Q: What does rVV10 give for the point defect Li_Sn in 2H-SnS2 (P-3m1, trigonal) (16.7% Li-doped) (remark: doubtful: it relaxed to a cell whose proportions differ from the given one's by over 8%)?
A: The net spin moment of the cell is 2.562 μB and the largest spin moment on one atom is 0.294 μB.

Task: estimate the r2SCAN+D4 result for the point defect In_Zn in Mg2ZnS3 (magnesium zinc sulfide) (Cc, monoclinic) (1 out of 6).
Answer: net spin moment of the cell 1 μB and largest spin moment on one atom 0.232 μB

Q: What does GGA-PBEsol give for the neutral point defect V_Br in a sheet of ScOBr (24-atom supercell)?
A: The net spin moment of the cell is 1 μB and the largest spin moment on one atom is 0.125 μB.

Q: What does MS-B86bl give for In4Sr2O7N (P1, triclinic) (two solute atoms far from each other)?
A: The net spin moment of the cell is 2 μB and the largest spin moment on one atom is 0.543 μB.

Task: estimate the GGA-PBEsol result for the point defect Na_Ga in wolframite-type TaGaO4 (1 out of 4).
Answer: net spin moment of the cell 2 μB and largest spin moment on one atom 0.245 μB

Task: estimate the WC result for the point defect Co_Al (15-fold site) in Fe3Al2Si3 (iron aluminum silicide) (P-1, triclinic) (1 out of 8) (remark: doubtful: the moment doesn't fit the electron count, so bands are partly filled on this k-mesh).
Answer: net spin moment of the cell 2.488 μB and largest spin moment on one atom 1.488 μB

Task: estimate the vdW-DF-C09 result for the point defect Bi_Sn in suredaite (SnPbS3) (1 out of 8) (remark: doubtful).
Answer: net spin moment of the cell 0.001 μB and largest spin moment on one atom 0.000 μB

Q: What does r2SCAN meta-GGA give for As substituting for O (3-fold site) in ScIn2AlO6 (C2/m) (1 in 24)?
A: The net spin moment of the cell is 1 μB and the largest spin moment on one atom is 0.333 μB.